When an O atom (bonded to 3 In and 1 Zn; 2.95 Å from the defect) at an O vacancy holding one H (charge +1; as H on metal; the missing O was bonded to 2 In and 1 Zn; nearest metals In at 1.9 Å, In at 2.2 Å, Zn at 3.0 Å, Ga at 3.2 Å and In at 3.7 Å) in amorphous multicomponent oxide with In, Ga and Zn cations in a mole ratio of 3:1:1 is calculated with r2SCAN meta-GGA (remark: such values missed their lab check; a learned potential made the glass; includes a lasting rearrangement of the glass), the ¹⁷O quadrupole coupling constant (C_Q) is 1.23 MHz and the electric field gradient asymmetry parameter is 0.83.